Simulation summary

| compound | symmetry | system | method | remark | calculated smallest direct gap [eV] | experiment |
|---|---|---|---|---|---|---|
| CaCl2 | P42/mnm | - | HSE06@PBE | - | 6.888 | CaCl2 (Pnnm): band gap 10.5 eV (single crystal, XPS and quantum yield) |
| Ga2AlSb3 | Cm | - | DFT-LDA | doubtful: the gap is so narrow that the bands may be crossed or inverted | 0.056 | - |
| In$_{5}$Ga$_{3}$Se$_{5}$S$_{3}$ | Pm | +2% (001) biaxial strain | HSE06@PBE | - | 0.979 | - |
| Ga4AlSb5 | I-4 | - | HSE06@PBE | - | 0.987 | Al0.2Ga0.8Sb (alloy, F-43m): band gap 0.94 eV (300 K, cast ingot, p-type 8.6e17 to 2.8e18 cm-3, optical) |